Formula & System & Method & Remark & Segregation energy from its most stable form, off the lattice sites beside an empty Co site, in bulk CoSi2 (negative if bound) (most stable site) [eV] \\
\hline
Ti replacing Co at the coincident-site interface formed by Si-terminated CoSi$_2$(111) and Ta-terminated WC-type TaN(0001) & area per solute 0.86 nm², supercell with 7:12 surface cells, rotation angle 10.9°, in-plane strains in TaN of -2.2% and -2.2% & DFT (PBEsol) & not checked against measurements; an idealized interface, with no sites tried inside the TaN & -0.62 \\
CoSi$_2$(111) (Si-terminated)/β-Si$_3$N$_4$(0001) CSL interface with Mg in place of Co & area per solute 0.49 nm², supercell with 4:1 surface cells, rotation angle 0°, in-plane strains in Si$_3$N$_4$ of -1.2% and -1.2% & RPBE & not checked against measurements; an idealized interface, with no sites tried inside the Si3N4; depends on the coverage, as the cell is narrow; the solute relaxes over 1 Å off that site & -1.90 \\